compound	space group	system	functional	result
MgS (magnesium monosulfide)	Pmmn	Bi substitutional on Mg (Bi_Mg) (site 2 of 2), 1 of 24 replaced	PBEsol+D3	calculated ε(lowest unoccupied) − ε(highest occupied) 0.446 eV
ordered Cd0.25Hg0.75Se0.25Te0.75	Amm2	neutral Hg antisite on the Se site (Hg_Se), supercell size: 32 atoms	DFT (r2SCAN)	mean outward displacement of first-shell atoms from the defect site 0.148 Å; largest host-atom relaxation distance 1.823 Å